DFT-r2SCAN gives Pt at the Rh(111)/α-quartz SiO₂(0001) coincidence interface with O-terminated SiO₂ (solute at its lowest-energy site, one per 0.81 nm², with SiO₂ strained -1.5% and -1.5% to fit a 13:4 surface-cell match at 13.9° rotation) (remark: an idealized interface, with no sites tried inside the SiO2) a solute-to-nearest-Rh distance for the Pt solute of 2.66 Å, a solute-to-nearest-O distance for the Pt solute of 3.04 Å, a solute-to-nearest-Si distance for the Pt solute of 3.43 Å, a Bader charge of the platinum solute of -0.22 e and a V_Vor(Pt solute) of 16.3 Å³.